Calculated properties

Formula	Space group	Functional	Result
ScZrAg6	Pmm2	r²SCAN	stiffness coefficient c11 193 GPa; stiffness coefficient c12 69.8 GPa; stiffness coefficient c13 63.1 GPa; stiffness coefficient c22 154 GPa; stiffness coefficient c23 94.1 GPa; stiffness coefficient c33 179 GPa
RuCoYB₂	#119	r²SCAN	stiffness coefficient c11 316 GPa; stiffness coefficient c12 97.6 GPa; stiffness coefficient c13 57.8 GPa; stiffness coefficient c33 196 GPa; stiffness coefficient c44 55.8 GPa; stiffness coefficient c66 146 GPa
IrY₂B₆	#55	r²SCAN	stiffness coefficient c44 158 GPa; stiffness coefficient c55 159 GPa; stiffness coefficient c66 201 GPa
NiInSn3	C2/m	r²SCAN	stiffness coefficient c44 32.0 GPa; stiffness coefficient c55 39.5 GPa; stiffness coefficient c66 26.1 GPa; stiffness coefficient c15 -0.8 GPa; stiffness coefficient c25 -5.0 GPa; stiffness coefficient c35 2.0 GPa
ordered Hf₀.₅Ti₀.₅Pd₂	#12	r²SCAN	stiffness coefficient c44 63.4 GPa; stiffness coefficient c55 14.3 GPa; stiffness coefficient c66 67.8 GPa; stiffness coefficient c15 0.4 GPa; stiffness coefficient c25 -11.3 GPa; stiffness coefficient c35 -14.0 GPa
Y2NiZn2	C2/m	r²SCAN	stiffness coefficient c11 91.1 GPa; stiffness coefficient c12 64.7 GPa; stiffness coefficient c13 55.7 GPa; stiffness coefficient c22 96.1 GPa; stiffness coefficient c23 64.9 GPa; stiffness coefficient c33 117 GPa
RuMn₃Ta₄	#47	r²SCAN	stiffness coefficient c11 491 GPa; stiffness coefficient c12 148 GPa; stiffness coefficient c13 144 GPa; stiffness coefficient c22 424 GPa; stiffness coefficient c23 211 GPa; stiffness coefficient c33 421 GPa
SnCuAg₂	#216	r²SCAN	stiffness coefficient c11 96.1 GPa; stiffness coefficient c12 96.5 GPa; stiffness coefficient c44 39.1 GPa